hydroxylated (101) surface of α-cristobalite SiO$_2$, 4.9 OH nm⁻², all single silanols, reaction O-H* + HfI4 → O-HfI3* + HI (first ligand exchange), slab model with a 1.63 nm² lateral cell; rev-vdW-DF2//r2SCAN+rVV10 (remark: not checked against measurements); reactant adsorption energy (negative if bound): -0.86 eV; energy change on going from the separated reactants to the separated products: -0.32 eV; reaction energy ΔE, separated reactants → separated products, at the most favorable site found: -0.62 eV; reaction energy ΔE, separated reactants → adsorbed products (before desorption): -0.72 eV; E$_{des}$ of the gaseous product: 0.39 eV
H-terminated Si(111) (one H per surface Si atom), etch step (*Si)SiI3 + H2O(g) → *SiH + SiI3(OH)(g) (H2O breaking the last Si-Si back bond), simulation box with 1.15 nm² in-plane area; rev-vdW-DF2//r2SCAN+rVV10 (remark: not checked against measurements); E$_{ads}$ of the reactant (negative if bound): -0.21 eV; ΣE(isolated products) − ΣE(isolated reactants): -0.31 eV; energy of the adsorbed products relative to the separated reactants: -0.73 eV; desorption energy of the gas-phase product: 0.43 eV